At the DFT-PBEsol level, a (10-10) film of Ag (about 7 Å thick, with Al for the outermost Ag) shows a work function of 4.65 eV.
According to DFT-PBEsol, ordered KCl0.6Br0.4 in R-3m has a calculated widest gap near the Fermi level of 4.515 eV and a calculated gap between filled and empty levels of 4.515 eV.
At the PBE+D3(BJ) level, ordered Cd0.5Zn0.5Cl2 in C2/m shows a bulk modulus of 23 GPa.
According to DFT-PBEsol, BaMn2P2 in I4/mmm has a net moment of 0.54 μB per atom.
At the rev-vdW-DF2 level, AsP in R3m shows a volume of 19.3 Å³ per atom.
At the PET-OMat-S (machine-learned potential) level, the V_S× defect (site 1 of 3) in ordered ZrS1.5Se0.5 in P3m1 (24-atom cell, from the pure elements) (remark: doubtful: it includes the strain energy of another functional's geometry) shows a defect formation energy of 1.75 eV.
According to WC, Ru (ruthenium metal) has a density of states within about 0.2 eV of the Fermi level of 0.829 states/eV per atom and a mean Fermi velocity of 6.354 10⁵ m/s.
According to DFT (LDA), Al substituting for Ni in PdNi in R-3m (25% Al) has a lattice constant a of 2.651 Å, a lattice constant c of 12.44 Å, a mean distance from the doped site to its 12 nearest neighbours of 2.614 Å and a change in volume per atom of 2.096 %.
According to DFT-PBEsol, the Zn_In defect in CuIn2O4 in I41/amd (1 in 8) has a density of states within about 0.4 eV of the Fermi level of 0.548 states/eV per atom, a spin polarisation near the Fermi level of -63.29 %, a net spin moment of the cell of 5 μB and a largest spin moment on one atom of 0.660 μB.
According to DFT (LDA), the As_C defect (next to 4 Mo) in C2MoSi in P3m1 (1 in 16) has a lattice constant a of 3.082 Å, a lattice constant c of 11.23 Å, a mean distance from the doped site to its 4 nearest neighbours of 2.413 Å and a change in volume per atom of 2.919 %.
According to DFT-r2SCAN, N2TaW(100) in Pmn21 (7.6 Å film) has a calculated band gap of 0.00 eV.
According to DFT (LDA), a freestanding sheet of InS (indium(II) sulfide) in P63/mmc (1 layer) has an electron affinity of 4.90 eV.